DFT results

Task: estimate the ωB97M-V//PBE0-D3(BJ) result for the gas-phase reaction SnMe3(NHEt) → SnHMe3 + HN=CHMe (remark: not checked against measurements).
Answer: enthalpy of activation at 298 K (one step) 241.8 kJ/mol, Δ‡G (one step, 298 K, 1 bar) 246 kJ/mol, Δ‡G (one step, 500 K, 1 bar) 248 kJ/mol and Δ‡G (one step, 700 K, 1 bar) 248 kJ/mol

Task: estimate the PBE0-D3(BJ) result for the gas-phase reaction Al(CH3CH(CH2)CH3)2(Me-amd) → Al(CH3CH(CH2)CH2)(Me-amd) + CH3CH(CH3)CH3 (Me-amd: N,N'-dimethylacetamidinate) (remark: the same calculation in ωB97M-V missed its lab check on main-group barriers).
Answer: activation enthalpy at 298 K (one step) 225.1 kJ/mol and single-step activation entropy at 298 K and 1 bar -18 J/(mol K)